At the PET-MAD-S 1.6 (machine-learned potential) level, triclinic CuAgAl2S3Te in No. 1 shows an arithmetic mean of the Voigt and Reuss shear moduli of 24.92 GPa, a Young's modulus E in the Hill approximation of 66.08 GPa, a maximum zone-centre vibrational frequency of the computational cell of 420.5 cm⁻¹, a mixing energy relative to Cu2Al2S3Te and Ag2Al2S3Te in the C2 structure of 10.29 meV per atom, a Poisson's ratio from the Hill-averaged bulk and shear moduli of 0.326 and a longitudinal sound velocity v_l (polycrystalline) of 4.747 km/s.
At the DFT (LDA) level, the (010) surface plane of MoPt2-type WPt2 (thickness t = 3.9 Å) shows a vacuum work function of 5.72 eV.
According to MACE-MPA-0 (machine-learned potential), the (001) surface plane of tetragonal cadmium selenide in No. 136 (thickness t = 8.6 Å) has a γ_surf of 0.29 J/m².
At the AM05 level, the (11-20) surface of HfZr3Sb2P2 in P3m1 (7.6 Å film) shows a density of states N(E) averaged over approximately E_F ± 0.2 eV of 0.549 states/eV per atom.
At the DFT-HSE06 level, Br_O in infinite-layer SrCuO2 in No. 123 (1 out of 16) shows a density of states N(E) averaged over approximately E_F ± 0.4 eV of 0.131 states/eV per atom.
At the DFT-r2SCAN level, orthorhombic BaSr4Ca in No. 38 shows a density of states N(E) averaged over approximately E_F ± 0.4 eV of 1.499 states/eV per atom, an arithmetic mean of the Voigt and Reuss shear moduli of 5.92 GPa, a Young's modulus E in the Hill approximation of 15.17 GPa, a maximum zone-centre vibrational frequency of the computational cell of 105.9 cm⁻¹, a mixing energy relative to Ba5Ca and Sr5Ca in the P-62m structure of 4.692 meV per atom and a Poisson's ratio from the Hill-averaged bulk and shear moduli of 0.280.
According to DFT-PBEsol, the (010) surface plane of orthorhombic Pb4SnSe2Te3 in No. 44 (thickness t = 6.3 Å) has an ionisation energy of 4.23 eV.
According to DFT-HSE06, Pd3NiSb8 in R-3 (remark: doubtful: it includes the strain energy of another functional's geometry) has an E_form of -0.39 eV per atom.
At the DFT-HSE06 level, the (100) surface of LaZr2Ir2 in I4/mmm (6.8 Å film) shows a density of states N(E) averaged over approximately E_F ± 0.2 eV of 0.797 states/eV per atom.
At the r2SCANh level, Mo_Al in monoclinic WAlO4 in No. 12 (1 out of 8) (remark: doubtful: the cells may differ in a second way, such as a distortion that only some of them made, so their differences needn't come from the stated change) shows a computed widest DOS gap near the Fermi level E_F of 0.994 eV and a computed energy separation between the highest filled and lowest empty states of 0.994 eV.
According to PET-OMAD-S (machine-learned potential), monoclinic Y3PAs2 in No. 12 has a cell volume per atom of 23.2 Å³ per atom.
According to rVV10, a 2D sheet of monoclinic ordered SnMoS2.5Se1.5 in No. 8 (1L nanosheet) (remark: doubtful) has an ionisation energy of 5.55 eV.